Computed values

With r²SCAN ΔSCF on r²SCAN+rVV10 geometries, we obtain for a surface As atom (bonded to 2 Ga, and to O of the adsorbate; 0.2 Å above the adsorbate-free surface's top heavy atom) beside intact adsorbed RuO4 on clean GaAs(110) surface (surface concentration Γ = 0.74 nm⁻²) (remark: its lab check passed, but had no case like this; partly dissociated, with a bond stretched by over 18%; a bond of the surface opens) an arsenic 3d5/2 core-electron binding energy shift (ΔCEBE) from the same level in the substrate of 0.50 eV, an As 3d5/2 initial-state shift vs. the substrate line of 0.39 eV and a final-state relaxation term in BE(As 3d5/2) − BE(substrate As 3d5/2) of 0.11 eV.